Simulation summary

Within DFT (r2SCAN), cubic Ti$_4$Ni$_2$C in Fd-3m is found to have a calculated bandgap of 0.00 eV. Within DFT (r2SCAN), orthorhombic La$_2$Ge$_2$VN$_5$ in Amm2 is found to have a theoretical density of 5.95 g/cm³, a formation energy ΔE$_{cp}$ relative to the most competing phases of 242 meV per atom, a cohesive energy of 5.27 eV atom⁻¹ and a DOS(E$_F$) of 0.01 per eV per atom. Within DFT (r2SCAN), orthorhombic SrNiAg in Pnma is found to have an E$_{form}$ of 0.04 eV atom⁻¹. Within r2SCAN+rVV10, AgGaSn7 in P-43m is found to have a bulk elastic modulus of 48 GPa. Within r2SCAN+U, V3Si2O8 in C2 is found to have an E$_{form}$ of -2.68 eV atom⁻¹. CdAl2SnAs4 in I-42m was studied in hybrid DFT (HSE06), where its calculated smallest direct gap equals 1.45 eV. rhombohedral Ba$_3$Sr$_4$Gd$_3$Lu$_3$NiTe$_{12}$ in R3 was studied in DFT (r2SCAN), where its calculated smallest direct gap equals 0.31 eV. Within DFT (r2SCAN), triclinic Ge$_3$MoN$_3$ in P-1 is found to have an E$_{form}$ of -0.20 eV atom⁻¹. Within r2SCAN+U, orthorhombic Mn$_2$MoO$_6$ in Aea2 is found to have a mean atomic volume of 12.3 Å^3/atom. Within DFT (r2SCAN), Sc3HfIrPt3BiSb3 in R3m is found to have an E$_{form}$ of -1.16 eV atom⁻¹. Within DFT (PBEsol), tetragonal V$_2$Fe$_4$BeSi in P4/mmm is found to have a bulk elastic modulus of 266 GPa. Within DFT (r2SCAN), orthorhombic Hf$_3$O$_4$H$_4$ in Pmmn is found to have a shear modulus G of 68 GPa and an E-modulus of 179 GPa.